compound	symmetry	method	result	experiment
YNi2Al3	P6/mmm	DFT (PBE)	computed E_gap 0.00 eV	-
triclinic VMgO3	P-1	DFT (PBE)	shear modulus G 78 GPa; Young's modulus 201 GPa	-
rhombohedral yttrium oxide fluoride	-	TASK	computed min. direct gap minus Eg (TASK mGGA) 0.00 eV	-
rhombohedral UTlS3	R-3	r²SCAN+rVV10	ΔEf -1.21 eV per atom	-
monoclinic Ga2FeO4	P2_1/m	r²SCAN+U	net magnetization 0.00 μB/atom	-
orthorhombic CoNa2O3	Cmc2_1	r²SCAN+U	cell volume per atom 14.0 A^3/atom	-
cubic SnZnNi6	Fm-3m	r2SCAN meta-GGA	shear modulus G 84 GPa; Young's modulus 220 GPa	-
rhombohedral Os5V3Si	R-3	r2SCAN meta-GGA	net magnetization 0.00 μB/atom	-
Sr2Al2O5	Ima2	r2SCAN meta-GGA	cell volume per atom 12.4 A^3/atom	-
tetragonal Ta3MgC4	I4/mmm	DFT (PBEsol)	theoretical density 11.71 g/cm³; DOS at EF 0.21 per eV per atom	-
orthorhombic elemental silicon	Pmmn	r2SCAN meta-GGA	shear modulus G 56.7 GPa; Young's modulus 140 GPa	Si (Fd-3m): Young's modulus = 165 GPa (bulk); Si (diamond cubic, Fd-3m): shear modulus = 63.7 GPa (300 K, square root of c44(c11-c12)/2 from single-crystal constants)
rhombohedral AuCs2I	R-3m	DFT (PBE)	cell volume per atom 56.0 A^3/atom	-
RbPbPS4	P212121	r2SCAN meta-GGA	theoretical density 3.87 g/cm³; energy relative to the most stable decomposition products -29 meV/atom; cohesive energy (E_coh) 3.51 eV per atom	RbPbPS4 (phase not stated): density = 4.053 g/cm³ (153 K, X-ray density, below the 182-184 K transition)
orthorhombic MnSrP2	Cccm	r2SCAN meta-GGA	net magnetization 0.00 μB/atom	-
orthorhombic Li5Cu2O8	Amm2	DFT (PBE)	theoretical density 3.29 g/cm³; cohesive energy (E_coh) 3.80 eV per atom; DOS at EF 0.28 per eV per atom	-
orthorhombic AlNi2Si	Pmc2_1	DFT (PBE)	computed E_gap 0.00 eV	-
Zr2CrCd3	Pc	DFT (PBE)	ΔEf 0.15 eV per atom	-
monoclinic Ca2SiB2O7	C2/c	G0W0 with the Bethe-Salpeter equation (from r²SCAN)	lowest G₀W₀-BSE excitation energy at Q = 0 7.40 eV; computed electron–hole binding energy counted in the optical gap E_opt 1.03 eV	-
tetragonal AlCd2LiS4	I-42m	HSEsol	computed smallest direct gap 3.37 eV; theoretical density 3.66 g/cm³; energy relative to the most stable decomposition products 3 meV/atom	-
rhombohedral FeCuF6	R32	DFT (PBE)	theoretical density 3.63 g/cm³; energy relative to the most stable decomposition products -15 meV/atom; cohesive energy (E_coh) 3.72 eV per atom	-
CsB2F7	P-421m	DFT (PBE)	computed E_gap 7.80 eV	-
tetragonal Pd4Nb5As4	I4/m	r2SCAN meta-GGA	computed E_gap 0.00 eV	-
tetragonal CdHgMg2Ba	I4mm	r2SCAN meta-GGA	theoretical density 5.75 g/cm³; cohesive energy (E_coh) 1.72 eV per atom; DOS at EF 0.66 per eV per atom	-
MgAl2Se4	R-3m	r2SCAN meta-GGA	theoretical density 3.79 g/cm³; energy relative to the most stable decomposition products 27 meV/atom; cohesive energy (E_coh) 3.86 eV per atom	-
triclinic ordered BaPTe0.5S2.5	P-1	r²SCAN+rVV10	net magnetization 0.00 μB/atom	-
BaGdAu2Ge2	P-3m1	r2SCAN meta-GGA	maximum local magnetic moment 7.04 μ_B; magnetization 0.00 T; absolute DOS spin polarization at EF 0.0 %; energy of the lowest non-ferromagnetic order relative to the ferromagnetic state -6 meV per magnetic atom	-
orthorhombic chromous orthosilicate	Fddd	DFT (PBE)	ΔEf -1.94 eV per atom	-
ThNiSn	P63mc	r2SCAN meta-GGA	net magnetization 0.00 μB/atom	-
hexagonal MoLi3Br6	P-62m	r2SCAN meta-GGA	computed E_gap 2.43 eV	-
rhombohedral ATH	R-3c	r²SCAN+rVV10	net magnetization 0.00 μB/atom	-
BIBO (BIBO)	-	r2SCAN meta-GGA	theoretical density 4.93 g/cm³; energy relative to the most stable decomposition products 6 meV/atom	density = 4.9 g/cm³
Na2Ba2W3O12	P1	r2SCAN meta-GGA	shear modulus G 14.8 GPa; Young's modulus 39 GPa	-